First-principles data

ordered Si₀.₅Ge₀.₅ in R3̄m, [112̄0] axis strained uniaxially by +1% by DFT (PBE) → volume 22.2 Å³ per atom